Calculated properties

## TaIr₇ (Fm-3m), neutral Ta-site vacancy, 32-atom cell
r²SCAN+SOC results
average DOS within approximately ±0.4 eV of the Fermi level: 0.778 states/eV per atom

## Hf₂TaSi₂ (P4/mbm), (100) facet, 10.2 Å film
HSE06 results
remark: doubtful: it includes the strain energy of another functional's geometry
surface energy γ: 2.87 J/m²

## K₃AuSn₄ (Pmmn), neutral He interstitial, 32-atom cell, from the pure elements
r²SCAN results
energy of formation: 0.23 eV

## MgPbF₆ (R-3), (11-20) facet, 8.0 Å film
PBEsol results
electron affinity (EA): 6.65 eV

## Cs₂SrMnBr₆ (P-3m1), neutral interstitial Sr, 30-atom cell
LDA results
total magnetic moment per cell: 13.07 μ_B
highest spin moment of any atom: 4.039 μ_B

## Ta2PtGe2 (C2/m)
vdW-DF3-opt2 results
volume per atom: 16.6 Å³ per atom

## ScGaAl₆N₈ (Pm), neutral N-site vacancy (site 4 of 8), 32-atom cell
PBEsol results
remark: doubtful
total magnetic moment per cell: 0.121 μ_B
highest spin moment of any atom: 0.011 μ_B

## AsNO (Cc)
LDA results
directionally averaged hole effective mass (harmonic mean): 1.628 m₀

## NiAs-type AlAs (P63/mmc)
OFR2 results
average DOS within approximately ±0.4 eV of the Fermi level: 0.223 states/eV per atom

## NbRuNiAl (F-43m), (110) surface, 6.4 Å film
HSE06 results
calculated band gap Eg: 0.00 eV

## FrRuF₆ (R-3m)
DD-PBE0 results
calculated largest energy gap near the Fermi level: 7.104 eV
calculated HOMO-LUMO gap: 7.104 eV
highest spin moment of any atom: 2.012 μ_B

## TiTaCu (P4/nmm), (100) facet, 4.8 Å film
r²SCAN+D3(BJ) results
surface energy γ: 2.74 J/m²

## SiO₂ (silica) (I-42d), Cd-for-Si substitution, 1 in 16
r²SCAN+rVV10 results
ΔE_sub: 11.31 eV

## Pd₈Ge (I4/mmm), neutral Pd-site vacancy (next to 2 Ge and 10 Pd), 27-atom cell, Pd-rich
r²SCAN results
energy of formation: 0.78 eV

## LiYS2 (I41/amd)
PET-OMAD-S (machine-learned potential) results
C44: 29.14 GPa
Poisson's ratio (Hill): 0.241
longitudinal wave velocity of the polycrystalline aggregate: 5.619 km/s
transverse acoustic velocity vT in polycrystalline form: 3.280 km/s
elastic-constant Debye temperature TD: 400.1 K

## AuGa (P6₃/mmc), (10-10) facet, 10.0 Å film
HSEsol results
average DOS within approximately ±0.2 eV of the Fermi level: 0.377 states/eV per atom